KYTe2 [R3m, No. 160] by DFT-PBEsol → energy of formation -1.39 eV per atom
Ti3Pd [Cmcm] by optPBE-vdW → energy of formation -0.28 eV per atom
Zr3O [R-3c, No. 167] by rSCAN → energy of formation -1.56 eV per atom
CaPtGeSi2 [I4mm, No. 107] by SCAN (remark: doubtful: it includes the strain energy of another functional's geometry) → energy of formation -0.73 eV per atom
TaW5Li4 [Cmmm, No. 65] by DFT-r2SCAN → energy of formation 0.61 eV per atom
Tl2Ga2Se3Te [R3m, No. 160] by DFT (LDA) → energy of formation -0.28 eV per atom
HfNb2 [P-62m, No. 189] by DFT-HSE06 (remark: doubtful: it includes the strain energy of another functional's geometry) → energy of formation 0.31 eV per atom
CaLu2SnO6 [R3, No. 146] by DFT-PBEsol → energy of formation -2.93 eV per atom
ScCuSn [P63mc, No. 186] by WC (remark: doubtful: it includes the strain energy of another functional's geometry) → energy of formation -0.61 eV per atom
Ba2N2I [C2/c, No. 15] by DFT-HSE06 → energy of formation -1.05 eV per atom
YZrIn2 [Fm-3m, No. 225] by DFT-PBEsol → energy of formation -0.34 eV per atom
LiRhSe2 [P-3m1, No. 164] by DFT-HSE06 (remark: doubtful: it includes the strain energy of another functional's geometry) → energy of formation -0.96 eV per atom
YLu3S8 [P1, No. 1] by AM05 (remark: doubtful: it includes the strain energy of another functional's geometry) → energy of formation -1.63 eV per atom
BaPb2MgO [P4/mmm, No. 123] by WC → energy of formation -0.80 eV per atom
La2Al2Te [R-3m, No. 166] by rSCAN → energy of formation -1.11 eV per atom
Ti4N3 [Cmmm, No. 65] by DFT-HSE06 → energy of formation -1.69 eV per atom